Simulation summary

compound	space group	case	method	remark	formation energy E_f [eV]
MnNaO4	P2_1/c	neutral oxygen vacancy (V_O) (site 4 of 4), pure-element reservoirs, 24-atom supercell	DFT-PBEsol	-	1.6
CdS	R3m	neutral sulfur vacancy (V_S) (site 2 of 4), supercell size: 32 atoms, chemical potential limit: Cd-rich	r2SCAN+SOC	doubtful: it includes the strain energy of another functional's geometry	1.5
SnCd4GeO8	C2/m	neutral oxygen vacancy (V_O) (next to 1 Ge), pure-element reservoirs, 28-atom supercell	DFT (LDA)	doubtful: it includes the strain energy of another functional's geometry	3.1
Sc2S3	C2/c	neutral scandium vacancy (V_Sc) (site 2 of 2), supercell size: 30 atoms, chemical potential limit: Sc-rich	MACE-MPA-0 (machine-learned potential)	-	7.1
ScRu6P4	P-6m2	neutral H interstitial, 33-atom cell, from the pure elements	DFT-HSE06	doubtful: it includes the strain energy of another functional's geometry	0.3
LaIrPdGa2	P4/nmm	neutral Ga vacancy (5-fold site), 30-atom cell, from the pure elements	DFT-r2SCAN	-	2.3
SnGe5	P3m1	neutral germanium vacancy (V_Ge) (site 3 of 10), supercell size: 48 atoms, chemical potential limit: Sn-rich	DFT-r2SCAN	doubtful: a label or description may not fit the structure that was computed	1.5
NiIn2GeO6	R3	neutral Ge-on-Ni antisite, 40-atom cell, from the pure elements	r2SCAN+rVV10	-	1.8
VCl2I	Amm2	neutral iodine self-interstitial (I_i), pure-element reservoirs, 32-atom supercell	rVV10	-	1.1
CuNi2Co	P4/mmm	neutral cobalt on the copper site (Co_Cu), pure-element reservoirs, 32-atom supercell	DFT-r2SCAN	-	0.0
Sn3Y10As3	P-62m	neutral tin vacancy (V_Sn), pure-element reservoirs, 32-atom supercell	DFT-HSE06	doubtful: it includes the strain energy of another functional's geometry	3.6
PtW	Amm2	neutral platinum on the tungsten site (Pt_W) (next to 8 Pt and 4 W), supercell size: 36 atoms, chemical potential limit: Pt-rich	DFT-PBEsol	-	0.2